an interstitial O2 molecule in amorphous Ga-Zn oxide (Ga:Zn = 1:5), at a site beside a void where it rests at charge 0 as a triplet O2 molecule, with O bonded to Zn at 2.29 Å, and O bonded to Zn at 2.44 Å, Fermi level at the conduction band minimum, against O2 gas; HISS (remark: a learned potential made the glass; not checked against measurements, and a related check on crystals missed; without dispersion; one site in one model); charged-state formation energy (q = 0) 1.29 eV; charged-state formation energy (q = -1) -0.01 eV
SiC adsorbate on Mo(321); RPBE//rev-vdW-DF2 (remark: the same calculation in rev-vdW-DF2 missed its lab check); formation energy (gas-phase references: CH4, SiH4, H2) -0.21 eV
interstitial O2 in amorphous Ga-Zn-O (Ga:Zn = 1:2), adjacent to a void, where the charge 0 state is a triplet O2 molecule with no metal bound to either O, Fermi energy at the conduction band edge, relative to gaseous O2; DD-PBE0 (remark: a learned potential made the glass; not checked against measurements, and a related check on crystals missed; without dispersion; one site in one model); charged-state formation energy (q = 0) 0.30 eV
F_i defect in amorphous In-Ga-Zn oxide, cation ratio In:Ga:Zn = 4:2:3, site where it relaxes to a fluoride ion in the -1 charge state, F coordinated to two In (2.25, 2.28 Å) and one Zn (2.29 Å), Fermi level at the CBM, referenced to ½F2; HSE06 (relaxed in HSE06) (remark: a learned potential made the glass; not checked against measurements; one site in one model); charged-state formation energy (q = -1) -3.08 eV
cyclo[C(C(CH2)(CH3))CHCHC(CH3)(O)CHCH](ads) on Ru(10-11); rev-vdW-DF2 (remark: this method missed its lab check); formation energy (gas-phase references: CH4, H2O, H2) 6.46 eV
surface-bound N(CH3)2 on silicon-terminated C54-TiSi2(111); r2SCAN+rVV10//rev-vdW-DF2 (remark: the same calculation in rev-vdW-DF2 missed its lab check); formation energy (gas-phase references: CH4, NH3, H2) 1.14 eV
CHCHC adsorbed on the (10-12) facet of TaSi2 with Si as the terminating layer; r2SCAN+rVV10//rev-vdW-DF2 (remark: the same calculation in rev-vdW-DF2 missed its lab check; the surface itself rearranges); formation energy referenced to gas-phase CH4 and H2 2.97 eV
an interstitial O2 molecule in amorphous Ga-Zn oxide (Ga:Zn = 5:1), at a site beside a void where it rests at charge 0 as a triplet O2 molecule, with O bonded to no metal, and O bonded to no metal, Fermi level at the conduction band minimum, against O2 gas; DD-PBE0 (remark: a learned potential made the glass; not checked against measurements, and a related check on crystals missed; without dispersion; one site in one model); charged-state formation energy (q = 0) 0.90 eV; charged-state formation energy (q = -1) -0.91 eV; charged-state formation energy (q = -2) -2.30 eV
atomic H adsorbed on Al/Ni-terminated NiAl(110) precovered with 6.4 Al(CH3) per nm², 0.94 nm² cell; rev-vdW-DF2 (remark: this method missed its lab check on clean surfaces); E_form (ref. H2(g)) -0.08 eV; weakening of adsorption relative to the clean surface (positive if weaker) 0.23 eV
CHCHCHCHCH* on NiSi(010) (Ni/Si termination, cell with b < a < c); rev-vdW-DF2 (remark: this method missed its lab check; the surface itself rearranges); formation energy referenced to gas-phase CH4 and H2 4.58 eV
N_O in a-InGaZnO4, in place of O that had bonds to Ga (1.90 Å), Zn (2.13 Å) and In (2.18 and 2.25 Å), n-type limit (E_F at CBM), ½N2 and ½O2 reservoirs; HSE06 (remark: a learned potential made the glass; not checked against measurements, and a related check on crystals missed; one site in one model); charged-state formation energy (q = +1) 5.77 eV; charged-state formation energy (q = -1) 3.81 eV
PF2O adsorbate on Pt(111); optB88-vdW//rev-vdW-DF2 (remark: the same calculation in rev-vdW-DF2 missed its lab check); formation energy referenced to gas-phase H2O, PH3, HF and H2 -2.75 eV
CH3CO adsorbate on Ir(111); RPBE//rev-vdW-DF2 (remark: the same calculation in rev-vdW-DF2 missed its lab check); formation energy (gas-phase references: CH4, H2O, H2) 2.22 eV
Ru(Me-amd)2(CO) adsorbed on Ru/Si-terminated CsCl-type RuSi(110), Me-amd: N,N'-dimethylacetamidinate; r2SCAN+rVV10//rev-vdW-DF2 (remark: the same calculation in rev-vdW-DF2 missed its lab check); ΔE_f (vs. Ru(s), CH4(g), NH3(g), H2O(g), H2(g)) 9.52 eV
CH3CH(ads) on the mixed Mo–Si termination of tetragonal MoSi2(110); optB88-vdW//rev-vdW-DF2 (remark: the same calculation in rev-vdW-DF2 missed its lab check); formation energy referenced to gas-phase CH4 and H2 1.20 eV
CH2CH adsorbate on Cu(111); optB88-vdW//rev-vdW-DF2 (remark: the same calculation in rev-vdW-DF2 missed its lab check); formation energy referenced to gas-phase CH4 and H2 2.80 eV
atomic Rh adsorbed on Rh(111) precovered with 9.9 AlF per nm², 1.01 nm² of surface per periodic cell; optB88-vdW//rev-vdW-DF2 (remark: the same calculation in rev-vdW-DF2 missed its lab check on clean surfaces); formation energy with solid elemental Rh as reference -0.51 eV; weakening of adsorption relative to the clean surface (positive if weaker) -1.98 eV
an interstitial O2 molecule in amorphous In-Ga-Zn oxide (In:Ga:Zn = 1:3:6), at a site beside a void where it rests at charge 0 as a triplet O2 molecule, with O bonded to Zn at 2.43 Å, and O bonded to no metal, Fermi level at the conduction band minimum, against O2 gas; HSE06 (remark: a learned potential made the glass; not checked against measurements, and a related check on crystals missed; without dispersion; one site in one model); charged-state formation energy (q = 0) 1.01 eV; charged-state formation energy (q = -1) 0.06 eV; charged-state formation energy (q = -2) -0.24 eV
an O vacancy holding two H in amorphous In-Ga-Zn oxide (In:Ga:Zn = 1:1:4), mean over sites, Fermi level at the conduction band minimum, against ½O2 and ½H2; HSE06 (remark: a learned potential made the glass; not checked against measurements); charged-state formation energy (q = +2) 2.81 eV; charged-state formation energy (q = 0) 3.64 eV
an interstitial O2 molecule in amorphous In-Ga-Zn oxide (In:Ga:Zn = 1:4:1), at a site beside a void where it rests at charge 0 as a triplet O2 molecule, with O bonded to no metal, and O bonded to no metal, Fermi level at the conduction band minimum, against O2 gas; DD-PBE0 (remark: a learned potential made the glass; not checked against measurements, and a related check on crystals missed; without dispersion; one site in one model); charged-state formation energy (q = 0) 1.24 eV; charged-state formation energy (q = -1) -0.18 eV; charged-state formation energy (q = -2) -1.11 eV
Rh(CH3C(CH2)CH3)F5 adsorbate on the (Al,Rh)-terminated RhAl(110) slab; RPBE//rev-vdW-DF2 (remark: the same calculation in rev-vdW-DF2 missed its lab check; some starts fell apart, so it may be short-lived); formation energy ΔE_f with respect to solid rhodium and gaseous CH4, HF and H2 4.75 eV
SiH(CH3)2 adsorbed on Ni(111); RPBE//rev-vdW-DF2 (remark: the same calculation in rev-vdW-DF2 missed its lab check); formation energy (gas-phase references: CH4, SiH4, H2) 0.01 eV
O vacancy near the interface of SiO2 on a Si0.75Ge0.25(001) layer strained to the Si lattice, depth 3.0 Å in a-SiO2 from interface 2, 2-fold Si-coordinated site, E_F = E_V(Si0.75Ge0.25), O2 molecule as reference; HISS (remark: one site in one model; not checked against measurements); ΔH_f (q = 0) 6.62 eV
CH3CHCHC on the mixed cobalt/silicon-terminated CoSi (100) surface; r2SCAN+rVV10//rev-vdW-DF2 (remark: the same calculation in rev-vdW-DF2 missed its lab check; the slab's lower magnetic state isn't used); formation energy referenced to gas-phase CH4 and H2 4.08 eV
substitutional F at the O site in a-InGaZnO with In:Ga:Zn = 2:2:1, mean over sites, E_F = E_c, versus ½F2 and ½O2; r2SCAN (remark: a learned potential made the glass; not checked against measurements; some sites trap no further electrons; some of its traps are shallow in r2SCAN, and may ionise in a larger cell); charged-state formation energy (q = -1) 0.60 eV
interstitial molecular N2 in amorphous In-Ga-Zn-O with In:Ga:Zn of 1:2:1, site next to a void, relaxing at q = 0 to an N2 molecule with no N–metal bonds, Fermi level at the CBM, referenced to gas-phase N2; HSE06 (relaxed in HSE06) (remark: a learned potential made the glass; not checked against measurements; without dispersion; one site in one model; includes a lasting rearrangement of the glass); charged-state formation energy (q = 0) 1.42 eV
N on O's site in amorphous In2O3, mean over 8 sites with 3 In around the defect's anion, Fermi level at the conduction band minimum, against ½N2 and ½O2; HSE06 (remark: a learned potential made the glass; not checked against measurements, and a related check on crystals missed; a single hole may be bound too weakly); charged-state formation energy (q = 0) 4.55 eV
substitutional N at the O site in a-InGaZnO with In:Ga:Zn = 3:1:1, replacing O that was bonded to In at 2.12, 2.24, 2.34 and 2.37 Å, Fermi energy at the conduction band edge, with respect to ½N2 and ½O2; HISS (remark: a learned potential made the glass; not checked against measurements, and a related check on crystals missed; a single hole may be bound too weakly; one site in one model); charged-state formation energy (q = 0) 4.94 eV
CNH on the mixed aluminum/iridium-terminated IrAl (110) surface; rev-vdW-DF2 (remark: this method missed its lab check); formation energy (gas-phase references: CH4, NH3, H2) 1.50 eV
Al(C2H5)(EtCp) adsorbed on Al-terminated RuAl(100); RPBE//rev-vdW-DF2 (remark: the same calculation in rev-vdW-DF2 missed its lab check); formation energy referenced to solid Al and gas-phase CH4 and H2 9.85 eV
SiCl2N(CH3)2 adsorbed on Ni-terminated δ-Ni2Si(100) (axes b < a < c); rev-vdW-DF2 (remark: this method missed its lab check); ΔE_f (references: CH4(g), NH3(g), SiH4(g), HCl(g), H2(g)) -2.25 eV